DFT results

With HSE, we obtain for H_i near the a-HfO₂/a-InGaZnO₄ interface (distance to interface 1 = 6.8 Å, in a-InGaZnO₄, CN(O) = 1 at q = +1, CN(O) = 1 at q = -1) (remark: one site in one model; shallow levels aren't counted) a stable charge across the gap of amorphous InGaZnO4 of 1 e.
With scalar-relativistic LDA, we obtain for an isolated F⁰–Sb⁰ atom pair (lowest electronic state found, classical scattering, repulsive part of the potential, vs. center-of-mass energy) (remark: not checked against measurements) a momentum-transfer cross section (at 100 eV) of 3.20 Å², a momentum-transfer cross section (at 300 eV) of 1.93 Å², a momentum-transfer cross section (at 1000 eV) of 0.952 Å² and a momentum-transfer cross section (at 3000 eV) of 0.443 Å².
Calculations on the aqueous reaction H3PO4 + Al(OH)2(NHAl(OH)2(H2O))(H2O) → P(O)(OH)2(OAl(OH)2(H2O)) + Al(OH)2(NH2)(H2O) (1 M undissociated species in pure water, implicit solvent only) with ωB97M-V/SMD//B3LYP-D4 (remark: checked against only a few measurements) yield a Gibbs energy of reaction at 25 °C of -73.1 kJ/mol and an electronic energy of reaction of -74.7 kJ/mol.
With HSE06 (partly with r2SCAN force constants) + T-matrix and Boltzmann transport, we obtain for interstitial H in zinc-blende AlP (F-43m) (charge +1, no free-carrier scattering, 1e20 defects/cm³) (remark: the same calculation in r2SCAN missed its lab check on dopants that give free carriers; the defect's scattering is probably a little low; rough, as an atom is too loosely held to be harmonic) a reduction of the lattice thermal conductivity at 300 K of 59 % and an added thermal resistivity at 300 K of 14 m K/kW.
With r2SCAN+rVV10, we obtain for one Ta atom on free-standing monolayer 1H-MoTe2 with two Te vacancies, one in each face and as close as they can be (where it lands) a Bader charge of Ta of 0.62 e, a Hirshfeld moment of Ta of 0.05 μB, a net spin moment of 1 μB and a shortest Ta-Mo distance of 2.51 Å.
With HSE, we obtain for Ga-site Zn (Zn_{Ga}) in alpha-gallium mononitride a distance from the Zn atom to its nearest neighbour, N (charge 0) of 1.99 Å and a displacement of the Zn atom from the lattice site (charge 0) of 0.06 Å.
With B2GP-PLYP-D3(BJ)//ωB97X-D3(BJ), we obtain for the gas-phase ion-pair formation e⁻ + Zr(NMe2)4 → Zr(NMe2)3⁺ + NMe2⁻ + e⁻ (remark: not checked against measurements) a thermochemical threshold energy at 0 K of 8.48 eV.
Calculations on the B–C complex (B_{Si}–C_{O}) in alpha-quartz silicon(IV) oxide (charge 0, C1 symmetry, local vibrational mode: the highest of 3, mainly a stretch of O-B) with r²SCAN (remark: its lab check passed, but had no case like this) yield a harmonic wavenumber of 1371 cm-1, a harmonic wavenumber (¹⁰B in place of ¹¹B at the defect's B) of 1407 cm-1, a harmonic wavenumber (¹³C in place of ¹²C at the defect's C) of 1370 cm-1 and a harmonic wavenumber (¹⁸O in place of ¹⁶O at an O 1.35 Å from the defect's B) of 1348 cm-1.